{"formula": "Co3PtN", "sg": "#221", "case": "under biaxial strain of -2% in the (001) plane", "xc": "SevenNet-0 (machine-learned potential)", "remark": "without LO-TO splitting", "highest zone-center phonon [cm-1]": 478}
{"formula": "BaPdInZn2", "sg": "#107", "xc": "r²SCAN", "density of states within about 0.2 eV of the Fermi level [states/eV per atom]": 0.534, "Drude plasma energy (mean over directions) [eV]": 3.876, "Drude plasma energy (in the basal plane) [eV]": 3.965, "Drude plasma energy (along c) [eV]": 3.691, "resistivity times mean free path, ρλ (mean over directions) [10⁻¹⁶ Ω m²]": 21.91, "resistivity times mean free path, ρλ (in the basal plane) [10⁻¹⁶ Ω m²]": 22.29}
{"formula": "TaFe3Ni2", "sg": "Fmm2", "xc": "SevenNet-l3i5 (machine-learned potential)", "remark": "doubtful: it relaxed to a cell whose proportions differ from the given one's by over 8%", "shear modulus (Hill average) [GPa]": 43.90, "Young's modulus (Hill average) [GPa]": 123.2, "Poisson's ratio (Hill average)": 0.403, "longitudinal speed of sound in a polycrystal [km/s]": 5.188, "transverse speed of sound in a polycrystal [km/s]": 2.095, "elastic Debye temperature [K]": 301.2}
{"formula": "Mn3AuN", "sg": "P-4m2", "xc": "r²SCAN", "density of states within about 0.4 eV of the Fermi level [states/eV per atom]": 0.414, "highest zone-centre vibration of the computed cell [cm⁻¹]": 598.4, "largest spin moment on one atom [μB]": 3.578}
{"formula": "TiNbGe", "sg": "#189", "xc": "r²SCAN", "volume [Å³/atom]": 16.4}
{"formula": "AgAlO2", "sg": "I-42d", "xc": "HSE", "lowest optical phonon at the zone centre (negative if imaginary) [cm⁻¹]": 62.72}
{"formula": "MoNi5", "sg": "#123", "xc": "GGA-PBEsol", "magnetic moment [μB/atom]": 0.36}
{"formula": "ordered HgSi0.5Ge0.5P2", "sg": "#82", "xc": "HSE", "formation energy [eV/atom]": -0.08}